At the PBE0-D3(BJ)/SMD//B3LYP-D4 level, Si-O bond breaking by H<sub>3</sub>PO<sub>4</sub>(aq) in SiO<sub>2</sub> modeled as a SiF<sub>3</sub>-OSiH<sub>3</sub> cluster (plus 2 explicit H2O, etchant conc. 1 M, proceeding associatively on a path other than the lowest found) (remark: this method missed its lab check) shows a free energy of activation ΔG<sub>act</sub> (25 °C, max. rise from reactants or any prior minimum) of 53.1 kJ mol⁻¹.